Simulation summary

At the GGA-PBE level, tetragonal BaNbO$_6$PbZr (I4/mmm, no. 139) (remark: doubtful: it includes the strain energy of another functional's geometry) shows an E$_{mix}$ (ref. BaPbNb$_2$O$_6$ and BaPbZr$_2$O$_6$, both P4/mmm) of 19.46 meV per atom.